First-principles data

Q: What does DFT (PBE) give for AlGaNP (Pm, no. 6) (3 + 3 superlattice)?
A: The mean nearest-neighbour distance of Al is 1.963 Å and the mean nearest-neighbour distance of Ga is 2.051 Å.